InBr3, 2D sheet
functional: HSE06@PBE
calculated smallest direct gap: 4.159 eV